crystal, system, functional, remark, shortest Cl(adsorbate)-Ir(surface) bond length [Å], largest adsorption-induced change in Si-Cl bond length [Å], largest adsorption-induced change in Si-C bond length [Å], largest adsorption-induced change in C-H bond length [Å]
"SiMeCl3 adsorbed on Ir(111), with a quarter layer of O in fcc hollows (2×2)", "not dissociated, surface concentration 0.98E14 cm-2", r2SCAN+rVV10, "at best metastable, as a reacted form is lower in r2SCAN+rVV10", 2.62, 0.060, -0.006, 0.001